DFT results

## CCHCC adsorbate on the Al/Ir-terminated IrAl(110) facet
r2SCAN+rVV10//rev-vdW-DF2 results
remark: the same calculation in rev-vdW-DF2 missed its lab check
formation energy relative to CH₄(g) and H₂(g): 7.09 eV

## CHCHCC adsorbed on Cu(111)
optB88-vdW//rev-vdW-DF2 results
remark: the same calculation in rev-vdW-DF2 missed its lab check
formation energy relative to CH₄(g) and H₂(g): 6.82 eV

## cyclo[C(CH₃)N(CH₃)SiN(CH₃)](ads) on Ru(101̄1)
r2SCAN+rVV10//rev-vdW-DF2 results
remark: the same calculation in rev-vdW-DF2 missed its lab check
energy of formation from CH₄(g), NH₃(g), SiH₄(g) and H₂(g): 1.31 eV

## SiF(CH₃)₂ on Ir(111)
r2SCAN+rVV10//rev-vdW-DF2 results
remark: the same calculation in rev-vdW-DF2 missed its lab check
energy of formation from CH₄(g), SiH₄(g), HF(g) and H₂(g): -2.49 eV

## oxygen vacancy (V_O) close to the interface between amorphous Al₂O₃ and amorphous InGaZn₄O₇, with the Fermi level at the a-InGaZn₄O₇ VBM and O₂ molecules as reference state, 0.7 Å into a-Al₂O₃ from interface 1, bonds to 2 aluminum and 1 zinc
HSE results
remark: one site in one model; includes a wider rearrangement of the stack; not checked against measurements
ΔEf, charge state +1: 3.10 eV
ΔEf, charge state 0: 5.58 eV

## cyclo[CCCH₂CH₂CHCHCHCH₂](ads) on Rh(211)
rev-vdW-DF2 results
remark: this method missed its lab check
formation energy relative to CH₄(g) and H₂(g): 6.03 eV

## near-interface V_Ge in a SiO₂/Si₀.₇₅Ge₀.₂₅(001) stack (Si₀.₇₅Ge₀.₂₅ strained to the Si lattice), 6.3 Å into the Si0.75Ge0.25 from interface 1, at a site bonded to 1 Ge + 3 Si, Fermi level at the VBM of Si0.75Ge0.25, against Ge
r²SCAN results
remark: one site in one model; not checked against measurements
ΔEf, charge state 0: 3.72 eV
ΔEf, charge state -1: 3.91 eV

## BC on the Ru/Si-terminated CsCl-type RuSi(110) surface
r2SCAN+rVV10//rev-vdW-DF2 results
remark: the same calculation in rev-vdW-DF2 missed its lab check; the surface itself rearranges
formation energy referenced to gas-phase BH₃, CH₄ and H₂: 1.54 eV

## NHN on N-terminated ε-TaN(101̄1)
r2SCAN+rVV10//rev-vdW-DF2 results
remark: the same calculation in rev-vdW-DF2 missed its lab check
formation energy relative to NH₃(g) and H₂(g): -0.75 eV

## one N atom replacing one O atom in amorphous In-Zn oxide (In:Zn atomic ratio 2:1), O site, host d(O–In) = 2.13, 2.17, 2.18, 2.24 Å, EF = E_CBM, μ = ½E(N₂) and ½E(O₂)
r²SCAN results
remark: a learned potential made the glass; not checked against measurements, and a related check on crystals missed; one site in one model; in a larger cell the conduction band may take its electrons
ΔEf (charge -1): 4.74 eV

## Al(C2H5)2Cp adsorbed on Al-terminated θ-CuAl2(001)
rev-vdW-DF2 results
remark: this method missed its lab check
formation energy (against Al(C2H5)2Cp(g)): -1.16 eV
formation energy referenced to solid Al and gas-phase CH₄ and H₂: 7.47 eV

## hole-induced peroxide defect in amorphous InGaZnO₄ (self-trapped holes, net charge +2), on atoms within a few Å of an O site at the top of the valence band, originally bonded to Zn at 1.95 Å, Ga at 1.95 Å, Zn at 2.00 Å, In at 2.17 Å, Fermi level at the conduction band minimum, against the perfect film
HSE06 (relaxed in HSE06) results
remark: a learned potential made the glass; not checked against measurements, and a related check on crystals missed; one site in one model
ΔEf (charge +2): 3.75 eV

## peroxy linkage formed by self-trapped holes (charge state +2) in an amorphous oxide of In and Ga in the atomic ratio 3:1, within a few Å of an O site at EV, initially d(O–Ga) = 1.82 Å and d(O–In) = 2.06, 2.10 Å, EF = EC, vs. pristine film
r²SCAN results
remark: a learned potential made the glass; not checked against measurements, and a related check on crystals missed; one site in one model
ΔEf (charge +2): 1.72 eV

## SiH₃SiH₂ adsorbed on Mo(110) with an Si precoverage of 10.7 nm⁻², slab area 1.12 × 10⁻¹⁴ cm² per cell
r2SCAN+rVV10//rev-vdW-DF2 results
remark: the same calculation in rev-vdW-DF2 missed its lab check on clean surfaces
formation energy relative to SiH₄(g) and H₂(g): -1.03 eV
shift in adsorption energy vs. the clean surface (positive if weaker): 1.45 eV

## Ti(HN(CH₃)₂)(NH) on N/Ti-terminated TiN(100)
optB88-vdW//rev-vdW-DF2 results
remark: the same calculation in rev-vdW-DF2 missed its lab check
E_f (vs. Ti(s), CH₄(g), NH₃(g), H₂(g)): 0.87 eV

## SiClN(C(CH3)(NCH3))(CH3) adsorbed on Ni-terminated δ-Ni2Si(100) (axes b < a < c)
optB88-vdW//rev-vdW-DF2 results
remark: the same calculation in rev-vdW-DF2 missed its lab check
formation energy with respect to gaseous CH₄, NH₃, SiH₄, HCl and H₂: 0.85 eV

## F on O's site in amorphous In-Ga-Zn oxide (In:Ga:Zn = 2:1:1), at an O site originally bonded to Ga at 1.79 Å, Zn at 1.93 Å, In at 2.08 Å, Fermi level at the conduction band minimum, against ½F2 and ½O2
DD-PBE0 results
remark: a learned potential made the glass; not checked against measurements; one site in one model
ΔEf (charge +1): -0.65 eV
ΔEf (charge -1): 1.25 eV

## acac adsorbed on Sc/Si-terminated ScSi(010) (axes c < a < b), acac: acetylacetonate
RPBE//rev-vdW-DF2 results
remark: the same calculation in rev-vdW-DF2 missed its lab check; the program warned about an electronic state
formation energy referenced to gas-phase CH₄, H₂O and H₂: 4.29 eV

## CF adsorbed on Co(0001)
r2SCAN+rVV10//rev-vdW-DF2 results
remark: the same calculation in rev-vdW-DF2 missed its lab check
formation energy referenced to gas-phase CH₄, HF and H₂: 2.03 eV

## the W adatom on bcc W(310), in a larger cell of 156 sites, ideal cut
RPBE results
remark: not checked against measurements
energy of formation relative to the bulk: 0.23 eV

## SiCH₃ bound to the silicon-terminated (101̄1) face of hexagonal-phase MoSi₂
r2SCAN+rVV10//rev-vdW-DF2 results
remark: the same calculation in rev-vdW-DF2 missed its lab check
formation energy referenced to gas-phase CH₄, SiH₄ and H₂: -0.76 eV

## an interstitial O2 molecule in amorphous In-Ga-Zn oxide (In:Ga:Zn = 3:1:2), at a site beside a void where it rests at charge 0 as a triplet O2 molecule, with O bonded to no metal, and O bonded to no metal, Fermi level at the conduction band minimum, against O2 gas
HSE06 (relaxed in HSE06) results
remark: a learned potential made the glass; not checked against measurements, and a related check on crystals missed; without dispersion; one site in one model; includes a lasting rearrangement of the glass
ΔEf (charge -2): -0.40 eV

## Cl interstitial in 5:1:6 (In:Ga:Zn) amorphous In-Ga-Zn oxide, site-averaged, EF at the CBM, relative to ½Cl₂
DD-PBE0 results
remark: a learned potential made the glass; not checked against measurements
ΔEf (charge -1): -0.79 eV

## CH3CH(CH3)NCHCO adsorbed on Ni(111)
r2SCAN+rVV10//rev-vdW-DF2 results
remark: the same calculation in rev-vdW-DF2 missed its lab check
energy of formation from CH₄(g), NH₃(g), H₂O(g) and H₂(g): 5.03 eV

## CHCHCHCHCC(ads) on Si-terminated WSi₂(112), tetragonal phase
RPBE//rev-vdW-DF2 results
remark: the same calculation in rev-vdW-DF2 missed its lab check; the surface itself rearranges
formation energy relative to CH₄(g) and H₂(g): 8.74 eV

## nitrogen substituting for oxygen in amorphous indium gallium zinc oxide (In:Ga:Zn = 1:3:2), O site originally coordinated by Ga (1.85 Å) and two In (2.09, 2.09 Å), EF at the CBM, referenced to ½N₂ and ½O₂
r²SCAN results
remark: a learned potential made the glass; not checked against measurements, and a related check on crystals missed; a single hole may be bound too weakly; one site in one model
ΔEf (charge 0): 4.69 eV

## one Cl atom replacing one O atom in amorphous In-Zn oxide (In:Zn atomic ratio 1:5), O site, d(O–Zn) = 1.98, 2.01 Å and d(O–In) = 2.16, 2.23 Å in the defect-free cell, EF = E_CBM, chemical potentials from ½Cl₂ and ½O₂
r²SCAN results
remark: a learned potential made the glass; not checked against measurements; one site in one model
ΔEf (charge +1): 1.04 eV

## CH₂CHC on the Si-terminated C49-TiSi₂(021) surface (a < c < b)
rev-vdW-DF2 results
remark: this method missed its lab check
formation energy relative to CH₄(g) and H₂(g): 2.86 eV

## O interstitial in 1:3:6 (In:Ga:Zn) amorphous In-Ga-Zn oxide, at a site where it rests at charge 0 as a peroxide ion, with O bonded to Ga at 1.94 Å, Ga at 1.97 Å, Zn at 2.35 Å, and O bonded to Zn at 2.06 Å, Zn at 2.32 Å, Zn at 2.49 Å, Fermi level at the conduction band minimum, against ½O2
HISS results
remark: a learned potential made the glass; not checked against measurements, and a related check on crystals missed; a single hole may be bound too weakly; one site in one model; a lower form of another sort isn't counted
ΔEf (charge -1): -0.27 eV

## TiH(CH3)Cl2 adsorbed on Al-terminated γ-TiAl(110)
optB88-vdW//rev-vdW-DF2 results
remark: the same calculation in rev-vdW-DF2 missed its lab check
E_f (vs. Ti(s), CH₄(g), HCl(g), H₂(g)): -4.25 eV

## interstitial O in amorphous Ga-Zn oxide (Ga:Zn = 1:5), at a site where it rests at charge 0 as a peroxide ion, with O bonded to Zn at 1.93 Å, Zn at 2.08 Å, and O bonded to Zn at 1.94 Å, Zn at 1.98 Å, Fermi level at the conduction band minimum, against ½O2
HSE results
remark: a learned potential made the glass; not checked against measurements, and a related check on crystals missed; a single hole may be bound too weakly; one site in one model; a lower form of another sort isn't counted
ΔEf (charge -1): 0.36 eV

## O interstitial in 2:3:1 (In:Ga:Zn) amorphous In-Ga-Zn oxide, site hosting a peroxo group at defect charge 0, each O bound to two In (2.16, 2.26 Å for one and 2.16, 2.24 Å for the other), Fermi level at the bottom of the conduction band, with respect to 1/2 O₂
HISS results
remark: a learned potential made the glass; not checked against measurements, and a related check on crystals missed; a single hole may be bound too weakly; one site in one model
ΔEf (charge -1): -0.64 eV